ordered Zr$_{2}$Ge$_{0.5}$Si$_{0.5}$ (No. 97), -3% biaxial strain in the (100) plane; r2SCAN+rVV10; electronic density of states near the Fermi level (within about 0.2 eV) 0.418 states/eV per atom; strain energy E$_{s}$ 32.46 meV/atom; direction-averaged in-plane stress σ$_{ip}$ (positive for tension) -9.227 GPa
EuAg$_{2}$Si$_{2}$ (No. 139); DFT (r2SCAN); enthalpy of formation -0.4 eV/atom